Computed values

rhombohedral La2FeGaO6 (R-3, no. 148) was studied in PBEsol, where its highest spin magnetic moment among all atomic sites equals 3.915 Bohr magnetons. tetragonal Sr2MnSn2O7 (P-421m, no. 113) was studied in r²SCAN, where its highest spin magnetic moment among all atomic sites equals 4.440 Bohr magnetons. rhombohedral CaCo4O8 (R-3m, no. 166) was studied in PBEsol, where its highest spin magnetic moment among all atomic sites equals 0.413 Bohr magnetons. L10 NiAu (antiferromagnetic order between adjacent (100) planes) was studied in r2SCAN+rVV10, where its highest spin magnetic moment among all atomic sites equals 0.007 Bohr magnetons. Within PBE+U, Eu3Ni7BC (P63/mmc) is found to have a highest spin magnetic moment among all atomic sites of 6.770 Bohr magnetons. Within PBE, VSe (Cmcm) is found to have a highest spin magnetic moment among all atomic sites of 2.029 Bohr magnetons. Within r²SCAN, rhombohedral ScMn2NbO6 (R3, no. 146) is found to have a highest spin magnetic moment among all atomic sites of 4.490 Bohr magnetons. A freestanding sheet of VTe2 was studied in HSE06, where its highest spin magnetic moment among all atomic sites equals 1.794 Bohr magnetons. Ni9Al2Ge (P4/mmm) (+2.25% biaxial strain in the (100) plane) was studied in r²SCAN, where its highest spin magnetic moment among all atomic sites equals 0.394 Bohr magnetons. Within PBEsol, trigonal Ho2O2S (P-3m1, no. 164) is found to have a highest spin magnetic moment among all atomic sites of 3.826 Bohr magnetons. When Ho2O2S (P-3m1) is measured, the ordered moment is 7.9 μB (for Ho, 1.5 K). hexagonal Rb2KMn3F9 (P63/mmc, no. 194) was studied in PBE+U, where its highest spin magnetic moment among all atomic sites equals 4.660 Bohr magnetons. monoclinic GaVS2Se2 (Pm, no. 6) (sheared by +2.4% between the [001] and [010] axes) was studied in LDA (remark: doubtful), where its highest spin magnetic moment among all atomic sites equals 0.000 Bohr magnetons.